Within HSE06@PBE, a sheet of Al2SeS in P3m1 (4-layer stack) (remark: doubtful) is found to have an electron affinity χ of 3.86 eV.